Simulation summary

* Mo2P3As (Cm): DFT-r2SCAN separation of the closest pair of atoms 2.192 Å
* rhombohedral Lu2MgNi9 (#160): vdW-DF-cx (remark: doubtful) net magnetic moment μ 0.0 Bohr magnetons per atom
* triclinic SSe4TeW3 (#1): rev-vdW-DF2 CBM effective mass 0.63 m₀
* monoclinic ordered NbTe0.5Se2.5 (#6): r²SCAN+D3(BJ) mean atomic volume 22 Å³ per atom
* CoPt2Ni (I4/mmm), (100) surface, 9.4 Å film: r²SCAN+rVV10 net magnetic moment μ 1.0 Bohr magnetons per atom
* NiAuSnBi (P3m1), (11-20) surface, 4.2 Å film: DFT-PBEsol surface energy γ 0.7 J m⁻²
* Zr6VSb2 (P-62m): OFR2 theoretical VBM–CBM gap 0.0 eV
* La3Pt4Ga4 (C2/m), Ni substituting for Pt (6-fold site), 1 in 12: DFT-r2SCAN unit cell dimension a 8.469 Å, cell parameter along the b axis 14.43 Å, lattice parameter c 4.210 Å, mean dopant–neighbour distance over the 6 closest atoms 2.553 Å, ΔV_atom/V_atom -0.839 %
* monoclinic CuLi2S4Sb (#7): DFT-r2SCAN CBM effective mass 0.42 m₀
* monoclinic AsS6Sb3 (#11), P(S) center (site 3 of 6), 1 in 24: MS-PBEl (remark: doubtful: it includes the strain energy of another functional's geometry) substitution energy E_sub 0.8 eV
* Cu3In (I4/mmm): BEEF-vdW (remark: doubtful: it includes the strain energy of another functional's geometry) formation enthalpy 0.1 eV per atom
* Ba2C2Br (C2/c): DFT-HSE06 (remark: doubtful: the average over energy may be far from the value at the Fermi level itself, and can even change the other way) density of states within about 0.4 eV of the Fermi energy 0.327 states/eV per atom
* tetragonal AlFeLa2O6 (#87), (100) slab, 10.8 Å film: HISS (remark: not the ground state; doubtful: it includes the strain energy of another functional's geometry) surface energy γ 1.2 J m⁻²
* Ta2Mo2C3 (C2/m), (001) surface, 15.6 Å film: DFT-r2SCAN density of states within about 0.2 eV of the Fermi energy 0.386 states/eV per atom
* rhombohedral SbTe2Ti2 (#166), two-dimensional (2D) nanosheet, 3 layers: r²SCAN+SOC density of states within about 0.2 eV of the Fermi energy 0.608 states/eV per atom
* TaIrCo4 (F-43m), neutral Ta vacancy, 24-atom cell: DFT-r2SCAN avg. 1NN radial relaxation around the defect (+ outward, − inward) -0.016 Å, maximum host-atom displacement 0.093 Å